DFT results

Crystal	Symmetry	System	Functional	Remark	Result	expt.
FeNi4W3O16	C2	-	PBE+U	-	total magnetic moment per atom 0.50 μB per atom	-
tetragonal As2 Ga1 O8 Sc1	P-4, tetragonal	-	PBEsol	-	VRH shear modulus G 10.42 GPa; Hill-averaged Young's modulus 25.93 GPa; elastic stiffness coefficient c11 38.18 GPa; elastic stiffness coefficient c12 -4.33 GPa; elastic stiffness coefficient c13 13.65 GPa	-
hexagonal WSi2	P6222, hexagonal	-	r2SCAN	doubtful: the gap is so narrow that the bands may be crossed or inverted	calculated E_gap 0.13 eV	WSi2 (hexagonal, P6222): band gap = 0.4 eV (film, from temperature dependence of resistivity, resistivity versus temperature)
hexagonal Ge1 Si1	P63mc, hexagonal	initial space group P63mc	GW (G0W0@PBE)	-	calculated lowest direct bandgap 0.826 eV	-
trigonal Ga1 In1 N2	P3m1, trigonal	-	GFN1-xTB (tight binding)	-	mean atomic volume 15.0 Å³/atom	-
orthorhombic Ge1 Hf1 O8 Si2	Cmm2, orthorhombic	-	PBEsol	-	enthalpy of formation -2.65 eV/atom	-
cubic N4 Sn3	I-43d, cubic	-	HSE06@PBE	-	calculated E_gap 0.62 eV	N4 Sn3 (γ, spinel, Fd-3m): band gap = 1.6 eV (direct, approximate)
cubic Al1 Ga1 Sb2	F-43m, cubic	-	optB88-vdW	doubtful: it includes the strain energy of another functional's geometry	enthalpy of formation -0.21 eV/atom	-